Calculated properties

gaseous 1,2,4-triazole, N atom (bonded to C and N), isolated-molecule calculation by CCSD(T) with a fixed core hole on r2SCAN+rVV10 geometries -> N 1s core-level shift with respect to N bound to 3 H atoms in gaseous NH3 0.40 eV
CH3 on the (211) surface of rhodium precovered with 5.6 chlorine atoms per nm², in-plane cell area 1.07 nm² by RPBE//rev-vdW-DF2 (remark: the same calculation in rev-vdW-DF2 missed its lab check on clean surfaces) -> binding energy to the surface (negative if bound) -1.20 eV, weakening of adsorption relative to the clean surface (positive if weaker) 0.68 eV
hydroxylated wurtzite ZnO(10-10) with 3.0 on-top OH, 3.0 μ-OH and 3.0 H2O per square nanometre, surface O atom (bonded to H and Zn, and to Ga of the adsorbate; accepting an H bond from O; 0.1 Å above the adsorbate-free surface's top heavy atom) beside the adsorbed product of the step O-H* + GaMe3 → O-GaMe2* + CH4, surface coverage 0.75 nm⁻² by r2SCAN+rVV10 (remark: the product may have lower forms) -> O-H bond distance 0.97 Å, O-Zn bond distance 1.97 Å, surface–adsorbate O–Ga bond length 2.02 Å, H···acceptor distance of the hydrogen bond accepted from O 1.90 Å
amorphous SiO2 with 4.1 F per nm², surface Si atom (bonded to F and 3 O, and to N of the adsorbate; 1.4 Å below the adsorbate-free surface's top heavy atom) beside intact adsorbed NH3, coverage 0.69 per nm² by r2SCAN+rVV10 (remark: one small patch, and a learned potential made the glass; the surface is metastable, as it has a lower form) -> Si-F bond distance 1.60 Å, min. Si-O bond distance 1.66 Å, longest Si-O bond distance 1.68 Å, surface–adsorbate Si–N bond length 2.03 Å
amorphous InGaZnO4, O atom (neighbours Zn at 1.88 Å (which has 4 O), Zn at 2.02 Å (4 O), Zn at 2.03 Å (4 O), In at 2.31 Å (4 O); 2.54 Å from the defect) at an O vacancy holding one H (charge -1; as H on metal; the missing O was bonded to 2 In, 1 Ga and 1 Zn; nearest metals In at 1.8 Å, Zn at 1.9 Å, Ga at 2.3 Å, In at 2.6 Å and Zn at 3.0 Å) by r²SCAN (remark: such values missed their lab check; a learned potential made the glass; it may ionize in a larger cell; metals trap two of the electrons, and in HSE06 such forms are almost never as stable as charge +1) -> NQCC C_Q for ¹⁷O 3.03 MHz, asymmetry parameter η of the electric field gradient tensor 0.83
a-In-Zn-O (cation ratio In:Zn = 1:3), O atom (bonded to 3 In and 1 Zn; 3.00 Å from the defect) at an O vacancy holding one H (charge -1; as H on metal; the missing O was bonded to 1 In and 3 Zn; nearest metals Zn at 1.9 Å, Zn at 2.0 Å, Zn at 2.1 Å, In at 2.2 Å and Zn at 3.1 Å) by HSE06 on r2SCAN geometries (remark: such values missed their lab check; a learned potential made the glass; it may ionize in a larger cell; metals trap two of the electrons, and in HSE06 such forms are almost never as stable as charge +1) -> NQCC C_Q for ¹⁷O -0.98 MHz
gas-phase reaction Ga(Me-amd)3 + H2O → Ga(OH)(Me-amd)2 + HMe-amd, Me-amd: N,N'-dimethylacetamidinato by ωB97M-V//PBE0-D3(BJ) (remark: not checked against measurements) -> reaction free energy at 298 K and 1 bar -13 kJ mol⁻¹, reaction free energy at 500 K and 1 bar -26 kJ mol⁻¹, reaction free energy at 700 K and 1 bar -40 kJ mol⁻¹
lithium at the Σ3 (111)[1-10] symmetric tilt grain boundary in fcc copper, one impurity atom per 0.66 nm² by GGA-PBEsol (remark: only its sign in r2SCAN was checked against measurements) -> change in ideal work of separation per segregant atom, Rice-Wang thermodynamic model, segregant remaining at its as-fractured site (negative if embrittling) -0.37 eV
gaseous P(OH)(OiPr)2, name: hydroxydiisopropoxyphosphine by binary-encounter-Bethe (BEB) theory on Hartree-Fock orbitals with an ωB97M-V threshold (remark: not checked against measurements) -> 10 eV total electron ionisation (EI) cross-section 0.139 Å², 12 eV total electron ionisation (EI) cross-section 0.461 Å², 15 eV total electron ionisation (EI) cross-section 1.72 Å², 20 eV total electron ionisation (EI) cross-section 6.15 Å², 30 eV total electron ionisation (EI) cross-section 13.6 Å², 50 eV total electron ionisation (EI) cross-section 20.4 Å²
I-terminated Ge(100)-(2×1) (one I per dimer atom), etch step (*Ge)2(*GeI)GeI + H2O(g) → (*Ge)2(*GeI)Ge(OH) + HI(g) (H2O replacing I), simulation cell of 1.28 nm² by rev-vdW-DF2//r2SCAN+rVV10 (remark: not checked against measurements) -> initial-state adsorption energy Ead (negative for binding) -0.26 eV, ΣE(isolated products) − ΣE(isolated reactants) 0.77 eV, energy of the adsorbed products relative to the separated reactants 0.41 eV, desorption energy of the gas-phase product 0.35 eV
Cu on the Mo site at the tetragonal MoSi2(110)/Ti(0001) coincidence interface, 1 solute per 0.71 nm², 4:9 surface unit cell match, twist angle 0.1°, Ti strain 2.8% and 2.5% by RPBE (remark: not checked against measurements; an idealized interface, with no sites tried inside the Ti) -> solute binding energy at the most stable site relative to a substitutional site in bulk MoSi2, negative if bound -2.28 eV
gaseous ZnEt(OiPr), name: ethyl(isopropoxo)zinc by G0W0@ωB97X-D3(BJ)//ωB97X-D3(BJ) (remark: not checked against measurements) -> negative of the energy of occupied level 14 relative to vacuum, counted from the highest, degenerate levels grouped 17.0 eV, negative of the energy of occupied level 15 relative to vacuum, counted from the highest, degenerate levels grouped 17.0 eV, negative of the energy of occupied level 16 relative to vacuum, counted from the highest, degenerate levels grouped 19.1 eV, negative of the energy of occupied level 17 relative to vacuum, counted from the highest, degenerate levels grouped 20.2 eV, negative of the energy of occupied level 18 relative to vacuum, counted from the highest, degenerate levels grouped 22.4 eV, negative of the energy of occupied level 19 relative to vacuum, counted from the highest, degenerate levels grouped 23.9 eV
AlRu (Pm-3m, No. 221), under uniaxial tension along [210], all other stress components relaxed by r²SCAN (remark: past the first instability in r2SCAN) -> transverse strain perpendicular to the loading direction and to [001] at 22.5% tensile strain -4.6 %
4H-SiC (P63mc, No. 186), Si-on-C antisite defect complexed with an interstitial O atom, 4H polytype, charge -1, spin 1/2, on the hexagonal site of C, about Cs symmetry, nucleus: Si with 3 C at 1.86 to 1.89 Å and 1 Si at 2.22 Å, 2.22 Å from the atom with the most spin by HSE (remark: this charge is never the stable one; the isotropic part lacks core polarization) -> isotropic hyperfine interaction with the ²⁹Si nucleus -180 MHz, axial spin-dipolar term b of the ²⁹Si A-tensor (A∥ = a_iso + 2b) -28.7 MHz
heavily doped CdTe (F-43m) with 1.56% substitution of Cd by Na ([Na] = 2.3×10²⁰ cm⁻³), periodically arranged neutral impurities, cell dimensions from r2SCAN+rVV10 for the undoped crystal, no spin-orbit interaction by TASK on r2SCAN geometries (remark: the same calculation in HSE06 missed its lab check) -> calculated hole-induced band gap change in the pristine host (jellium model, equal carrier density) 0.008 eV, blue shift of the absorption edge of the undoped host at the same hole concentration in jellium 0.169 eV, Drude effective mass of the pure host with as many valence-band holes on a homogeneous negative background 0.605 m0, unscreened free-carrier plasma energy of the dopant-free host under p-type jellium doping to the same carrier concentration 0.718 eV
monoclinic HfO2, Ti substituting for Hf complexed with an interstitial N atom, -1 charge state, on the oxygen site with 3 hafnium neighbors between 2.04 and 2.14 Å by r²SCAN -> Q_O (Bader, single atom at r = 0.9 Å from the defect centre) -0.80 e, Q_O (Bader, single atom at r = 2.2 Å from the defect centre) -1.23 e, Q_O (Bader, single atom at r = 2.4 Å from the defect centre) -1.32 e, Q_Hf (Bader, single atom at r = 2.5 Å from the defect centre) 2.61 e, Q_O (Bader, single atom at r = 2.6 Å from the defect centre) -1.25 e, Q_O (Bader, single atom at r = 2.7 Å from the defect centre) -1.33 e